Simulation summary

When tetragonal Co11NiZn4C2 in I4mm, no. 107 is calculated with PBEsol, the density of states within about 0.4 eV of the Fermi level is 1.123 states/eV per atom, the spin polarisation near the Fermi level is -60.15 %, the largest spin moment on one atom is 1.522 μB and the energy of mixing from Ni6Zn2C and Co6Zn2C in the P4/mmm structure is 3.130 meV/atom.
We ran HSE06 on neutral H at an interstitial site (H_i) in tetragonal Pd9Cu2Zn in P4/mmm, no. 123 (48-atom cell) and found that its density of states within about 0.4 eV of the Fermi level is 0.641 states/eV per atom.
When monoclinic Ti4TaW13 in Cm, no. 8 (far pair) is calculated with PBEsol, the density of states within about 0.4 eV of the Fermi level is 0.765 states/eV per atom.
We ran PBEsol on orthorhombic TaIrGe in Pnma, no. 62 and found that its density of states within about 0.4 eV of the Fermi level is 0.370 states/eV per atom.
We ran r2SCAN+rVV10 on a Fe dopant on a Co site (FeCo) (site 4 of 4) in rhombohedral Co7Cu in R-3m, no. 166 (14.3% Fe) and found that its density of states within about 0.4 eV of the Fermi level is 0.730 states/eV per atom, its spin polarisation near the Fermi level is -64.22 %, its net spin moment of the cell is 13.66 μB and its largest spin moment on one atom is 2.841 μB.
When a Te dopant on a Cu site (TeCu) in T′-phase La2CuO4 (1 in 5) is calculated with r2SCAN+D3(BJ)-ATM (remark: doubtful: the average over energy may be far from the value at the Fermi level itself, and can even change the other way), the density of states within about 0.4 eV of the Fermi level is 0.149 states/eV per atom.
When a neutral Ga-on-Si antisite (GaSi) in trigonal Sc3NiGa3Si2 in P31m, no. 157 (27-atom cell) is calculated with PBEsol, the density of states within about 0.4 eV of the Fermi level is 0.425 states/eV per atom.
When V substituting for Zr in Zr3Mo3N4 in R32 (1 in 12) is calculated with r2SCAN+rVV10+SOC, the density of states within about 0.4 eV of the Fermi level is 0.509 states/eV per atom.
When a neutral Au-on-Sc antisite (AuSc) in rhombohedral MgScAu4Al2 in R-3m, no. 166 (32-atom cell) is calculated with r2SCAN, the density of states within about 0.4 eV of the Fermi level is 0.312 states/eV per atom.
When a Sc dopant on a Ti site (ScTi) in triclinic TiNb4WC4 in P-1, no. 2 (1 in 4) is calculated with HSEsol, the density of states within about 0.4 eV of the Fermi level is 0.295 states/eV per atom.
When monoclinic La3Co2Sn7 in P2/m, no. 10 is calculated with HSE06, the density of states within about 0.4 eV of the Fermi level is 0.464 states/eV per atom.
We ran r2SCAN+SOC on a neutral native Sn interstitial (Sn_i) in hexagonal Sc3SnN2 in P6_3/mmc, no. 194 (36-atom cell) and found that its density of states within about 0.4 eV of the Fermi level is 0.265 states/eV per atom.